Computed values

LDA predicts that monoclinic Ga3Al2Bi2Sb3 in C2 has an alloy formation enthalpy from the C2 parent compounds Ga3Al2Sb5 and Ga3Al2Bi5 of 4.282 meV per atom.